Calculated properties

| crystal | symmetry | case | method | remark | result |
|---|---|---|---|---|---|
| F/NH-terminated a-Si<sub>3</sub>N<sub>4</sub> (4.3 F/nm², 4.3 NH/nm²) | - | etch step (*N)2(*NH)SiF + HF(g) + HF(g) → (*N)(*NH)SiF2 + *NH + HF(g) (HF breaking the Si-N back bond (to *N), with a second HF as the proton's relay), at the silicon atom that originally has one 1.59 Å Si-F bond and 1.69, 1.80 and 1.84 Å Si-N bonds, losing the 1.80 Å bond, 1.16 nm² per cell | r2SCAN+rVV10 | this method missed its lab check on barriers; its edge-sharing tetrahedra may be unusually reactive; one patch of a glass that a learned potential made; one site of one small amorphous model; the surface is metastable, as it has a lower form | forward barrier from the adsorbed state 1.26 eV; TS energy relative to isolated reactants 0.07 eV; ΔE‡_rev (adsorbed products → TS) 1.02 eV |
| reactant complex (RC) of the protolysis WBr5(g) + CH3CH2OH(g) → W(CH3CH2O)Br4(g) + HBr(g) | - | doublet state | PW6B95-D3(BJ)//ωB97X-D3(BJ) | not checked against measurements; strong spin-orbit coupling is left out | relative enthalpy at 298 K (vs. separated reactants) -75.7 kJ/mol |
| 5-atom Fe cluster on α-SiO<sub>2</sub>(101) (cristobalite) with a surface F density of 4.9 nm⁻² | - | minimum-energy configuration found, non-reacted with the surface | GGA-PBEsol | the same calculation in r2SCAN+rVV10 missed its lab check; rests on an intact structure that is metastable against reacting with the surface | average adatom–adatom binding energy per atom of the cluster, isolated-adatom reference (positive = attractive) 2.93 eV; adatom detachment energy (one atom, final state an isolated adatom) 3.79 eV; energy per metal atom referenced to the bulk phase of the metal 2.64 eV; E<sub>b</sub>/n relative to isolated gas-phase atoms (positive = bound) 3.02 eV; energy required to break up into separate 3- and 2-atom clusters on the surface 4.24 eV |
| Ru<sub>2</sub>Al<sub>3</sub> | I4/mmm | free-standing wire, 1.09 nm across and running along [110],, 30 atoms per unit cell, composition Al<sub>18</sub>Ru<sub>12</sub> | RPBE on rescaled r2SCAN geometries | this method missed its lab check on elements' work functions | electron work function 4.02 eV |
| amorphous In-Zn mixed oxide with a molar In-to-Zn ratio of 1:5 | - | O atom (bonded to 1 In and 3 Zn; 2.86 Å from the defect) at interstitial H (charge +1; as a hydroxyl; nearest metals Zn at 2.3 Å, Zn at 2.4 Å, In at 2.5 Å, In at 2.7 Å and Zn at 2.9 Å) | r2SCAN meta-GGA | not checked against measurements; a learned potential made the glass; without the cell's charged background, about 0.2 eV higher per unit of positive charge; with the core hole its sign may differ | initial-state chemical shift of the O 1s binding energy from its mean in the defect-free film 0.02 eV; initial-state ΔBE(O 1s) vs. the same atom without the defect 0.24 eV |
| amorphous In-Ga-Zn oxide (In:Ga:Zn = 1:2:1) | - | O atom (bonded to 2 In, 1 Ga and 1 Zn at 1.95 to 2.31 Å), defect-free, quenched sample 5 | HSE06 on r2SCAN geometries | such values missed their lab check; a learned potential made the glass | ¹⁷O quadrupole coupling constant (C_Q) 2.19 MHz |
| dangling bond of N3≡Ga• type near the Si<sub>3</sub>N<sub>4</sub> interface with both polar faces of Al<sub>0.25</sub>Ga<sub>0.75</sub>N | - | 0.6 Å into the Al0.25Ga0.75N from interface 1, the metal face, (0001), of Al0.25Ga0.75N against Si3N4, total charge 0, reaction: Ga• + H2 → Ga-H + H | r2SCAN+rVV10 | one path at one site in one model; an end point may not be fully relaxed; not checked against measurements | reaction energy for infinitely separated reactants and products 1.09 eV |
| adsorbate-free Pd(111) | - | adsorbed atomic O, adsorbed at a surface density of 0.95 × 10¹⁴ per cm² | r2SCAN on r2SCAN+rVV10 geometries | - | Φ_(surface+adsorbate) 5.40 eV |
| adsorbate-free Ta(110) | - | surface Ta atom (bonded to H and 10 Ta, and to Si and I of the adsorbate; 0.2 Å above the adsorbate-free surface's top heavy atom) beside reacted SiH2I2 (split into SiH (on Ta), H (on Ta) and 2 × I (on Ta)), adsorbed at a surface density of 0.81 × 10¹⁴ per cm² | r2SCAN on r2SCAN+rVV10 geometries | other products may be lower | ground-state q<sub>Bader</sub>(Ta) 0.45 e; Q<sub>Bader</sub> of Ta (final state, incl. core-hole charge) -0.28 e |
| HF-induced B–O bond rupture in aqueous solution for the borosilicate glass model B(OH)<sub>2</sub>-OSi(OH)<sub>3</sub> | - | extra explicit waters: 4, etchant: 1 M, mechanism: associative | LC-ωPBE-D3(BJ)/SMD//B3LYP-D4 | this method missed its lab check | Gibbs free energy of the product complex relative to the separated reactants at 25 °C 24.9 kJ/mol |
| Ir | Fm-3m | decohesion at a (111) layer of titanium atoms substituting for iridium, 3.91 Ti atoms/nm² (1 per 4 primitive in-plane cells), charge-neutral supercell, cleavage plane between atomic layers 2.22 Å apart, Ti in the crystal prior to cleavage | r2SCAN meta-GGA | - | net Bader charge of titanium 1.62 e; shortest Ti-Ir interatomic distance 2.715 Å; expansion perpendicular to the sheet 0.04 Å |
| cubic Y2O3 | Ia-3 | Al on Y's site next to Al on Y's site, charge 0, on the Y site with 6 O at 2.25 to 2.33 Å and the Y site with 6 O at 2.28 Å, atom: O with 1 Al at 1.86 Å and 2 Y at 2.21 to 2.26 Å, 1.9 Å from the defect | PBEsol ΔSCF on r2SCAN geometries | such values missed their lab check | ΔE<sub>B</sub>(O 1s) relative to the perfect crystal -0.44 eV |
| interstitial hydrogen near the Si<sub>2</sub>N<sub>2</sub>O/Si(001) heterointerface | - | interface 1, 5.6 Å deep in Si, 2 bonded Si neighbours when charged +1, 1 when charged -1 | HSE06 hybrid DFT | one site in one model; a metastable level; this method missed its lab check | unrelaxed charge transition level (0 → +1, initial-state geometry) with respect to the valence band top of Si 0.86 eV; E(q = +1, geometry of q = 0) − E(q = +1, relaxed geometry) 0.09 eV; offset ΔQ of the potential energy minima in the configuration coordinate diagram, +1/0 1.0 amu^½ Å |
| zircon (ZrSiO<sub>4</sub>) | - | N at the O position (N<sub>O</sub>), spin state with total moment 2 μB for defect charge +3 and 1 μB for defect charge +2, metastable form of the defect at charge +2 | DD-r2SCAN + one-dimensional multiphonon theory with HSE06 coupling | one charge is never the lowest (negative U); the same atoms are lower as another defect; one vibration describes it poorly; the repulsion is overstated; such values missed their lab check badly, and real capture can be far faster | hole capture cross section by direct multiphonon emission at 300 K for the defect in charge state +2 6.5e-22 cm² |
| monoclinic ZrO2 | P21/c | Ru on Zr's site, charge +1, spin 3/2, about C1 symmetry, nucleus: Zr with 7 O at 2.04 to 2.25 Å, 3.2 Å from the atom with the most spin | PBEsol on HSE06 geometries | hardly checked against measurements for such a metal; the isotropic part lacks core polarization | ⁹¹Zr dipolar hyperfine term T (A∥ = a<sub>iso</sub> + 2T) -1.16 MHz |
| alpha-Al2O3 | R-3c | C on O's site next to Zn on Al's site, charge 0, spin 1/2, about C1 symmetry, nucleus: Al with 5 O at 1.87 to 1.98 Å and 1 C at 1.94 Å, 1.94 Å from the atom with the most spin | r2SCAN on HSE06 geometries | this charge is never the stable one; the isotropic part lacks core polarization | ²⁷Al isotropic hyperfine coupling constant -41.1 MHz; ²⁷Al dipolar hyperfine coupling b (A<sub>∥</sub> = a<sub>iso</sub> + 2b) -0.64 MHz |
| ferroelectric orthorhombic HfO<sub>2</sub> | - | Y–Ta defect pair (Y<sub>Hf</sub>–Ta<sub>Hf</sub>), ground-state structure at each charge state q | r2SCAN meta-GGA | not checked against measurements | lowest principal elastic dipole moment at charge 0 (positive sign: defect expands the lattice) 3.1 eV; P<sub>2</sub> (q = 0), elastic dipole tensor eigenvalue with P<sub>1</sub> ≤ P<sub>2</sub> ≤ P<sub>3</sub> (positive for expansion) 4.6 eV; largest principal value of the elastic dipole tensor in charge state 0 (positive for lattice expansion) 8.7 eV |
| rutile TiO<sub>2</sub> | - | Os at the Ti position (Os<sub>Ti</sub>), charge +2, spin 1, about C2h symmetry, nucleus: Ti with 6 O at 1.84 to 2.09 Å, 3.05 Å from the atom with the most spin, mean of 2 alike | HSE06 hybrid DFT | hardly checked against measurements for such a metal | ⁴⁷Ti hyperfine matrix eigenvalue with the smallest absolute value -4.75 MHz; intermediate-magnitude principal value of the ⁴⁷Ti hyperfine tensor -5.35 MHz; ⁴⁷Ti principal hyperfine coupling constant (largest in magnitude) -7.08 MHz; a<sub>iso</sub>^core(⁴⁷Ti) 0.07 MHz |
| joint attack of aqueous H<sub>3</sub>PO<sub>4</sub> and H<sub>3</sub>O⁺ on cluster-modeled low-k organosilicate (Si(OSiH<sub>3</sub>)(CH<sub>3</sub>)<sub>2</sub>-OSiH<sub>3</sub>) with Si-O bond rupture | - | associative route in 1 M pre-associated etchant with 3 extra explicit solvent waters | ωB97M-V/SMD//B3LYP-D4 | this method missed its lab check | electronic energy of the entrance-channel complex relative to the separated-reactant asymptote -43.1 kJ/mol; TS1 electronic energy relative to infinitely separated reactants (Si-O bond forming, H transferring) 15.0 kJ/mol; electronic energy change on forming the intermediate adduct from the isolated reactants 1.5 kJ/mol; E<sub>elec</sub>(TS2, Si–O breaking and H transfer) − E<sub>elec</sub>(separated reactants) 2.6 kJ/mol; E<sub>el</sub>(product complex) − E<sub>el</sub>(separated reactants) -44.1 kJ/mol |
| Ti(CH3NCH2)(N(CH3)2) adsorbed on Si/Ti-terminated Ti5Si3(0001) | - | - | RPBE//rev-vdW-DF2 | the same calculation in rev-vdW-DF2 missed its lab check; the program warned about an electronic state | formation energy relative to Ti(s), CH<sub>4</sub>(g), NH<sub>3</sub>(g) and H<sub>2</sub>(g) 2.56 eV |
| dissociation of adsorbed cyclo[C(CH<sub>2</sub>CH<sub>3</sub>)(SiCl)CHCHCHCH] into cyclo[C(CH<sub>2</sub>CH<sub>3</sub>)(Si)CHCHCHCH]* and Cl* on Co/Si-terminated CoSi<sub>2</sub>(110) | - | - | RPBE//rev-vdW-DF2 | not checked against measurements | reaction energy E<sub>rxn</sub>, non-interacting separate adsorbates -0.17 eV |
| SiH<sub>2</sub>Cl<sub>2</sub>* → SiH<sub>2</sub>Cl* + Cl* on Si-terminated C54-TiSi<sub>2</sub>(111) with 5.9 I/nm² preadsorbed | - | A = 1.36 nm² | rev-vdW-DF2 | this method missed its lab check on clean surfaces' barriers; the surface itself rearranges; the layer rearranges into a lower form than its reference; the layer has a lower arrangement that the search missed; counts from the reactant's rearranged layer; the saddle is mainly another motion than the bond's breaking | activation barrier relative to the adsorbed reactant 1.26 eV |
| isolated Ir_ad on Al(111) (biaxial tension, ε = 3%) | - | - | RPBE | the same calculation in r2SCAN+rVV10 missed its lab check on metal adatoms; the adatom is metastable, as it's lower once it enters or rearranges the surface; it's partly embedded in the top layer | adatom adsorption energy, E<sub>ads</sub> = E(slab+atom) − E(slab) − E(atom) -6.832 eV |
| Ta(CH<sub>3</sub>)<sub>3</sub>Cl<sub>2</sub>* → Ta(CH<sub>3</sub>)<sub>3</sub>Cl* + Cl* on TaSi<sub>2</sub>(10-12), Si-terminated, 3.9 N(CH<sub>3</sub>)<sub>2</sub> nm⁻² precoverage | - | A = 1.53 nm² | harmonic transition-state theory on optB88-vdW//rev-vdW-DF2 | the same calculation in rev-vdW-DF2 missed its lab check on clean surfaces' barriers; may be too fast, as any rise to the separated fragments isn't counted | base-10 logarithm of the forward reaction rate constant in s⁻¹ at 200 °C -2.6; base-10 logarithm of the forward reaction rate constant in s⁻¹ at 300 °C -0.1; base-10 logarithm of the forward reaction rate constant in s⁻¹ at 400 °C 1.7; log10 of the reactive sticking coefficient at 300 °C, neglecting site blocking by the layer -11.8 |
| bare Ru(0001) substrate | - | ordered monolayer of the phosphonic acid C10H6F17O3P (R-PO(OH)2 → RPO3H* + ½ H2, R = 1H,1H,2H,2H-perfluorodecyl), packing density 2.65 molecules/nm², 1 per supercell | rev-vdW-DF2 | this kind of calculation missed its lab check | height of the monolayer's topmost atom above that of the uncoated surface, excluding hydrogen atoms 12.9 Å |
| the gas-phase dissociation W(CO)5(PMe3)⁺ → W(CO)5 + PMe3⁺ | - | - | ωB97M-V//ωB97X-D3(BJ) | not checked against measurements; far from the other functionals | dissociation energy (T = 0 K) 2.89 eV |
| Zr–O bond cleavage in Zr(OH)F<sub>2</sub>-OZr(OH)<sub>3</sub> (a cluster model of ZrO<sub>2</sub>) by H<sub>2</sub>O<sub>2</sub> in aqueous solution with the reagent's O–O bond left intact | - | 3 additional explicit waters, etchant concentration 1 mol/L, via initial coordination of the entering group to the metal | LC-ωPBE-D3(BJ)/SMD//B3LYP-D4 | this method missed its lab check; in ωB97M-V/SMD it lies below a neighboring minimum, so is no barrier from that side; includes the metal's uptake of water; the metal may hold too few waters; forms with a further bridge, which can be much lower, were left out | Gibbs free energy of the second transition state (H transfer) relative to the separated reactants at 25 °C -88.5 kJ/mol |
| InGaZnO<sub>4</sub> | P2/m | vacancy–N defect pair (V<sub>Zn</sub>–N<sub>O</sub>), no cation disorder, O site with first shell of 2 Ga + 2 Zn at mean distance 1.99 Å, net spin moment 2 μB in charge state +1 and 1 μB in charge state 0 | r2SCAN meta-GGA | one charge is never the lowest (negative U); this method missed its lab check | (+/0) donor level above the valence band 1.39 eV; (+/0) donor level below the conduction band 0.41 eV |
| bare, unpassivated (110) InAs | - | N atom (in H3N2; bonded to H and N, and to In of the surface) of the adsorbed product of the step N2H4 → NHNH2* + H* (N2H4 dissociates at a bond to H), adsorbed at a surface density of 0.64 × 10¹⁴ per cm² | r2SCAN ΔSCF on r2SCAN+rVV10 geometries | not checked against measurements; the product may have lower forms | N 1s core-level shift with respect to N bound to 2 H and another N in gaseous N<sub>2</sub>H<sub>4</sub> -3.45 eV; N 1s BE shift due to initial-state effects (ref. N bound to 2 H and N in N<sub>2</sub>H<sub>4</sub> vapour) 0.05 eV; ΔBE_final-state(N 1s) vs. N bonded to 2 H and N in N<sub>2</sub>H<sub>4</sub>(g) -3.50 eV |
| gaseous Ta(NtBu) | - | name: (tert-butylimido)tantalum | binary-encounter-Bethe (BEB) theory on G0W0 levels//ωB97X-D3(BJ) | not checked against measurements | 50 eV total electron ionisation (EI) cross-section 20.6 Å²; 70 eV total electron ionisation (EI) cross-section 21.0 Å²; 100 eV total electron ionisation (EI) cross-section 20.0 Å²; 200 eV total electron ionisation (EI) cross-section 15.4 Å²; 500 eV total electron ionisation (EI) cross-section 8.88 Å²; 1000 eV total electron ionisation (EI) cross-section 5.34 Å² |
| amorphous In-Ga mixed oxide with a molar In-to-Ga ratio of 1:5 | - | Ga atom (neighbours O at 1.83, 1.84, 1.99 and 2.26 Å; H at 1.57 Å; nearest metal In at 3.05 Å; 1.57 Å from the defect) at interstitial H (charge -1; as H on metal; nearest metals Ga at 1.6 Å, In at 2.1 Å, Ga at 3.0 Å, Ga at 3.0 Å and Ga at 3.3 Å) | HSE06 ΔSCF on r2SCAN geometries | not checked against measurements; a learned potential made the glass; usually not the lowest form at this charge; without the cell's charged background, about 0.2 eV higher per unit of positive charge | Ga 2p binding energy relative to the average for gallium in the defect-free film -0.56 eV |
| uncovered, distorted (100) face of TaN in its cubic phase | - | O atom (bonded to C and Si, and to Ta of the surface) of intact adsorbed SiMe3(OMe), adsorbed at a surface density of 0.65 × 10¹⁴ per cm² | r2SCAN on r2SCAN+rVV10 geometries | the thin slab distorts; the surface is metastable, as it has a lower form; at best metastable, as a reacted form is lower | ground-state q<sub>Bader</sub>(O) -1.38 e |